DFT results

lanthanum cobalt germanide LaCoGe (space group #129), on the lattice of LaCoSi
functional: PBEsol+SOC
DOS near E_F (about ±0.2 eV): 0.604 states/eV per atom
largest atomic spin magnetic moment: 0.262 μB
maximum absolute site-resolved orbital moment m_orb: 0.010 μB

calcium copper zinc selenide CaCuZn2Se4 (space group #121), +1.2% uniaxial strain along [110]
functional: GGA-PBEsol
remark: doubtful: the average over energy may be far from the value at the Fermi level itself, and can even change the other way
DOS near E_F (about ±0.2 eV): 0.937 states/eV per atom

SrZrIrAl (space group F-43m)
functional: GGA-PBEsol
calculated lowest direct band-gap energy E_dir: 0.996 eV

Li8Se3SO16 (space group #3)
functional: GW (G0W0 from r2SCAN)
calculated band gap: 7.47 eV

In2B4AsPSb4 (space group #8)
functional: GGA-PBEsol
mean atomic volume: 20.3 A^3/atom

ordered GaTe0.5S0.5 (space group #156), P3m1 order with 33% unlike pairs
functional: HSE06+D3
energy relative to the ordered P63mc structure: 0.373 meV per atom

ScBi3Sb2Se9 (space group #156)
functional: vdW-DF2
harmonic mean of the directional hole effective masses: 0.494 m_e

ordered HgS0.5Te0.5 (space group #160)
functional: r²SCAN
DOS near E_F (about ±0.2 eV): 0.061 states/eV per atom

C28F14O6 (space group #14)
functional: SevenNet-0+D3(BJ) (machine-learned potential)
E_f: -0.68 eV per atom

Al6N2P3As (space group P3m1), +2% biaxial strain in the (0001) plane, other dimensions held
functional: GGA-PBEsol
calculated band gap: 0.00 eV

Sc4As2PSe (space group P4/mmm)
functional: HSE
calculated band gap: 0.00 eV

Cu3SeF8 (space group #21)
functional: r²SCAN
calculated density: 4.137 g/cm3
mean nearest-neighbor separation: 1.969 Å
unit-cell parameter a: 5.350 Å
lattice constant c: 6.388 Å
mean Se-site bond distance (CN = 6): 1.957 Å